First-principles data

According to r²SCAN, Zn4GaSi (Pmmm) has a volume per atom of 15.0 Å^3/atom.

According to GGA-PBEsol, KLiZrF6 (P312) has a single-crystal elastic constant C33 of 32.08 GPa, a single-crystal elastic constant C44 of 12.82 GPa, a polycrystalline Poisson's ratio ν (Hill average) of 0.295, an isotropic aggregate VP of 3.807 km/s, a transverse wave speed cT in a polycrystalline solid of 2.054 km/s and a θD from the mean sound velocity of 270.6 K.